Computed values

compound	symmetry	theory	remark	electron effective mass m* [m_e]
GaAlB2AsP3	Pm	HLE17	-	0.37
RbIF6	R-3m	r2SCAN+D3(BJ)-ATM	doubtful	4.05
Li2Mg2SbP	P4mm	r²SCAN	doubtful	0.45
Rb3NbSe4	I-43m	GGA-PBEsol	-	0.92
Ag2Al2SeS3	C2	LDA	-	0.18
Ag3NbS4	I-43m	r2SCAN+rVV10	-	0.51
CsSrSb	P4/nmm	optB88-vdW	-	0.20
Mg2SiSe4	I-42m	r2SCAN+SOC	doubtful	0.90
InSbCl6	P312	vdW-DF-cx	-	0.93
BaCaCdAs2	Cmc2_1	mBEEF	-	0.18
ordered Mg0.25Hg0.75S	C2/m	TM	-	0.35
Ag2NaInBr4	P2/m	r²SCAN	-	0.51
SrSn4Se2S3	Immm	vdW-DF2	doubtful	0.23
Ba3STe2	P-3m1	r²SCAN	-	0.41
SrH2PbO2BrCl	Cm	rMS-RPBEl	doubtful	0.97
Gd6TeO12	R-3	LDA+U	-	0.72
KIrF6	R-3m	r²SCAN	doubtful	6.19
RbLiZnSe2	I-4m2	mBJ	-	0.30
CsAgOsO4	I-4	r2SCAN+D3(BJ)	-	0.98
In4AlSb2P3	Cm	LDA	doubtful: the gap is so narrow that the bands may be inverted	0.04
K2CdZnF6	Fm-3m	r²SCAN	-	0.47
Rb2AuI	R-3m	GGA-PBEsol	doubtful	0.49
KRhSe2	R-3m	GGA-PBEsol	-	0.29
LiCuInGaTe4	I-4	GAM	-	0.10